ZnGaAsS in R3m, electrons by HSE06+SOC => maximum S²σ/τ at 300 K for abs(S) ≥ 100 μV/K 1.5 ×10¹⁰ W/(m K² s), maximum S²σ/τ at 600 K for abs(S) ≥ 100 μV/K 4.2 ×10¹⁰ W/(m K² s)